Calculated properties

Compound & Symmetry & System & Method & Remark & Result \\
\hline
Ba3La6CoCu2 & P-31c & - & vdW-DF3-opt1 & doubtful: it includes the strain energy of another functional's geometry & configurational energy relative to the ordered P-31m structure containing 67% unlike pairs -1.795 meV atom⁻¹ \\
Hf$_{4}$ZrS$_{9}$Te & P3m1, #156 & (0001)-plane biaxial strain: -0.5% & rev-vdW-DF2 & - & D(E) averaged from about 0.4 eV below to about 0.4 eV above E$_{F}$ 0.183 states/eV per atom; strain energy 0.558 meV atom⁻¹; average in-plane stress (tensile positive) -0.779 GPa \\
Ba$_{2}$AlO$_{4}$ & I4/mmm, #139 & - & r2SCAN+D4 & - & calculated band gap E$_{g}$ 0.00 eV \\
TiWMn$_{4}$ & F-43m, #216 & - & r2SCAN-L & - & D(E) averaged from about 0.2 eV below to about 0.2 eV above E$_{F}$ 1.569 states/eV per atom \\
HfZrTiTe6 & Cm & - & LDA & - & D(E) averaged from about 0.2 eV below to about 0.2 eV above E$_{F}$ 0.358 states/eV per atom \\
C$_{2}$H$_{6}$O$_{2}$ & P2$_{1}$2$_{1}$2$_{1}$, #19 & - & vdW-DF2 & - & calculated band gap E$_{g}$ 5.62 eV \\
TiNi$_{4}$Al$_{5}$ & P4/mmm, #123 & (001)-plane biaxial strain: +2% & optB88-vdW & - & D(E) averaged from about 0.2 eV below to about 0.2 eV above E$_{F}$ 0.489 states/eV per atom \\
SbBTe & R-3m, #166 & - & mBEEF & - & D(E) averaged from about 0.2 eV below to about 0.2 eV above E$_{F}$ 0.389 states/eV per atom \\
Ba$_{6}$Re$_{2}$N$_{6}$O & R-3, #148 & (0001)-plane biaxial strain: -1.6% & r²SCAN & - & magnetic moment 0.05 μB/atom \\
Ta$_{4}$NbV$_{3}$Fe$_{4}$ & P2/m, #10 & - & OFR2 & - & D(E) averaged from about 0.4 eV below to about 0.4 eV above E$_{F}$ 1.136 states/eV per atom \\
Ba2TaGeO6 & P4/mmm & - & r²SCAN & - & bulk modulus B$_{0}$ 128 GPa \\
Sr$_{2}$ZnNSb & P2$_{1}$/m, #11 & - & GGA-PBEsol & - & electron effective mass m* 0.60 m_0 \\